Computed values

compound; space group; case; method; remark; result; experiment
C10H6Ga2F4N4; C2/m; -; r2SCAN+rVV10; doubtful; direction-averaged hole mass m_h (harmonic mean) 4.183 m₀; -
Sb4SSeTe4; Cm; -; rVV10; doubtful: the gap is so narrow that the bands may be inverted; direction-averaged hole mass m_h (harmonic mean) 0.197 m₀; -
titanium manganese oxide (TiMnO4); P21/c; +2% biaxial strain in the (001) plane; r2SCAN; -; "direction-averaged hole mass m_h (harmonic mean) 2.440 m₀; largest local magnetic moment (spin contribution) 2.762 μ_B; energy difference ΔE with respect to the unstrained lattice 9.661 meV atom⁻¹; average in-plane stress (tensile positive) 8.031 GPa"; -
CdSiN2; I-42d; -; GLLB-SC; -; direction-averaged hole mass m_h (harmonic mean) 1.138 m₀; -
double perovskite tricalcium tungstate; -; +1.2% uniaxial strain along [100]; PBEsol; doubtful; direction-averaged hole mass m_h (harmonic mean) 3.773 m₀; -
gallium aluminum phosphide (Ga2AlP3); Cm; at 4 GPa; r2SCAN; -; direction-averaged hole mass m_h (harmonic mean) 0.344 m₀; -
ordered ZnS0.5Se0.5; R3m; -; PBEsol; -; direction-averaged hole mass m_h (harmonic mean) 0.279 m₀; -
CdMg3Te4; Pmm2; -; HLE17; -; "direction-averaged hole mass m_h (harmonic mean) 0.498 m₀; 50th-percentile optical transition energy 5.623 eV"; -
C28H30O2S2; P-1; -; r2SCAN+D4; doubtful: the cell isn't fully relaxed; direction-averaged hole mass m_h (harmonic mean) 2.291 m₀; -
ordered Hg0.25Zn0.75Se0.5Te0.5; Pmm2; -; PBEsol; doubtful: the gap is so narrow that the bands may be inverted; direction-averaged hole mass m_h (harmonic mean) 0.084 m₀; -
BiFe2F9; P321; -; r2SCAN; not the ground state; "direction-averaged hole mass m_h (harmonic mean) 1.289 m₀; largest local magnetic moment (spin contribution) 4.297 μ_B"; -
lithium lanthanum iron oxide (LiLa2FeO6); R-3; -3% biaxial strain in the (11-20) plane; r2SCAN+rVV10; "not the ground state; doubtful"; direction-averaged hole mass m_h (harmonic mean) 1.133 m₀; -
AuAgS4; P2/c; -; PBEsol; doubtful: the gap is so narrow that the bands may be inverted; direction-averaged hole mass m_h (harmonic mean) 0.502 m₀; -
HfGeSi2O8; P3; -1.6% biaxial strain in the (0001) plane; PBEsol; -; "direction-averaged hole mass m_h (harmonic mean) 2.396 m₀; energy difference ΔE with respect to the unstrained lattice 1.743 meV atom⁻¹; average in-plane stress (tensile positive) -0.674 GPa"; -
ordered In0.6Al0.2Ga0.2P0.4As0.6; Pm; -1.6% uniaxial strain along [001]; PBEsol; -; "direction-averaged hole mass m_h (harmonic mean) 0.095 m₀; energy difference ΔE with respect to the unstrained lattice 2.169 meV atom⁻¹; stress along the uniaxial loading direction (positive for tension) -1.708 GPa"; -
brookite (titanium dioxide); -; +3.6% shear strain between [001] and [100]; PBEsol; -; "direction-averaged hole mass m_h (harmonic mean) 1.472 m₀; energy difference ΔE with respect to the unstrained lattice 4.495 meV atom⁻¹; stress in shear 3.748 GPa"; unstrained TiO2 (anatase, I41/amd): hole mass 0.8 m_e